When Ca₃Ga₃GePd₂ [P6̄2m] is calculated with DFT (r2SCAN), the unscreened free-carrier plasma energy ħω_p is 3.84 eV, the lowest plasmon energy ħω_pl is 12.43 eV, the negative of the ratio of the real to the imaginary part of the permittivity at 633 nm is 0.02, the solar absorptance αs (opaque) is 40 %, the fraction of daylight transmitted by a 10-nm-thick film is 21 % and the hyperbolic bandwidth is 0.00 eV. We ran r²SCAN+U on Ca₂CuO₆W [P2₁/c] and found that its net spin moment is 0.00 μ_B/atom. When Pt₂SrZn₂Zr [P3̄m1] is calculated with DFT (r2SCAN), the total DOS at the Fermi energy calculated with SOC is 0.66 per eV per atom. When NaCdIn2 [Cmcm] is calculated with DFT (r2SCAN), the density of electronic states at εF is 0.23 per eV per atom. We ran DFT (r2SCAN) on AlHfTi₂ [Cmcm] and found that its net spin moment is 0.00 μ_B/atom. When BrClIr₂Te₂ [Pmm2] is calculated with r²SCAN+rVV10, the n(Br 4p) per atom summed over filled states is 5.3, the mean energy of the filled bromine 4p states measured from the Fermi level is -3.32 eV, the n(Cl 3p) per atom summed over filled states is 5.4 and the mean energy of the filled chlorine 3p states measured from the Fermi level is -3.74 eV. We ran DFT (r2SCAN) on NaSSe₃V₂ [Pm] and found that its μ0M is 0.23 T. We ran hybrid DFT (HSE06) on FeGe₂O₈Pa [I4̄m2] and found that its highest Fe on-site moment magnitude within atom-centered spheres is 4.17 μB. We ran DFT (r2SCAN) on Co₅Ir₆V [Immm] and found that its size of the spin moment per vanadium atom with spin-orbit interaction included is 0.28 μB and its size of the spin moment per iridium atom with spin-orbit interaction included is 0.13 μB. We ran DFT (r2SCAN) on CaAg3Ge2 [Immm] and found that its reflectivity for light of wavelength 450 nm is 48 %, its reflectivity for light of wavelength 550 nm is 43 %, its reflectivity for light of wavelength 633 nm is 45 % and its reflectivity for light of wavelength 650 nm is 45 %. When KO₈S₂Y [R3̄] is calculated with r²SCAN shifted to the HSE06 gap, the direct absorption edge (α = 1 μm⁻¹) is 7.79 eV, the calculated absorption onset relative to the band gap is 0.10 eV, the direct absorption edge (α = 10 μm⁻¹) is 7.84 eV, the α_dir(589 nm) is 0.00 per μm and the η_max of an ideal 0.5 μm thick solar cell (direct transitions only) is 0.0 %. When AlF₄Li [C2/c] is calculated with DFT (r2SCAN), the non-SOC r2SCAN band gap is 8.52 eV.